DFT results

CHCCH adsorbed on the Rh(111) surface
functional: rev-vdW-DF2
minimum bond length from adsorbed-species carbon to surface rhodium: 2.03 Å
length of the C–H bond in the adsorbed state: 1.09 Å
C–C bond distance in the adsorbate: 1.38 Å